{"formula": "(001)-oriented Rb2SnCl2F2 surface", "sg": "Pnma", "xc": "r2SCAN+rVV10", "surface energy σ [J m⁻²]": 0.2}
{"formula": "LiAlTiO4", "sg": "P4_322", "xc": "r2SCANh", "computed direct gap E_g^dir [eV]": 4.45, "theoretical density [g cm⁻³]": 3.58, "signed distance to the hull of all other phases (positive above) [meV atom⁻¹]": 34}
{"formula": "alpha-silicon nitride", "sg": "P31c", "case": "gap: HSE06, wavelength: 589, thickness: 500", "xc": "DFT-r2SCAN", "computed Kane energy parameter of the lowest vertical band-to-band transition [eV]": 0.03}
{"formula": "Ti5Ta3N9", "sg": "P1", "xc": "DFT-r2SCAN", "rigidity modulus [GPa]": 189, "elastic modulus (E) [GPa]": 465}
{"formula": "barium selenite (BaSeO3)", "sg": "Cc", "xc": "r2SCAN, of the electrons alone, at long wavelengths", "n_max − n_min": 0.084, "RI": 1.865}
{"formula": "GeSiH3", "sg": "C2/m", "xc": "r2SCAN+rVV10", "E_f [eV atom⁻¹]": 0.1}
{"formula": "Al2Si2O7", "sg": "P-1", "case": "temperature: 300", "xc": "DFT-HSE06", "component of the lattice thermal conductivity tensor along c at room temperature (DFT-HSE06, BTE) [W m⁻¹ K⁻¹]": 25.56}
{"formula": "NaCoPdO4", "sg": "Imma", "xc": "DFT-HSE06", "HSE06 maximum zone-center phonon frequency without the non-analytical term correction [cm⁻¹]": 671, "band strength A of the most intense infrared absorption with the HSE06 hybrid functional [km/mol per formula unit]": 1468, "HSE06 total integrated infrared absorption intensity per unit volume [km/mol per Å³]": 54.83, "relative contribution of the most intense peak to the total infrared intensity at the HSE06 level [%]": 35, "wavenumber of the most intense infrared band calculated with HSE06 [cm⁻¹]": 527}
{"formula": "Li3Ti2O5", "sg": "Immm", "xc": "r2SCAN+U", "rigidity modulus [GPa]": 110, "elastic modulus (E) [GPa]": 265}
{"formula": "scandium aluminate (ScAlO3)", "sg": "R3c", "case": "(10-14) surface", "xc": "DFT-r2SCAN", "surface energy σ [J m⁻²]": 1.8}
{"formula": "vanadyl arsenate (VO(AsO4))", "sg": "C2", "xc": "r2SCAN+U", "magnetic moment [μB per atom]": 0.0}
{"formula": "magnesium dimolybdate (MgMo2O7)", "sg": "P2_1", "xc": "DFT-r2SCAN", "bulk modulus [GPa]": 24}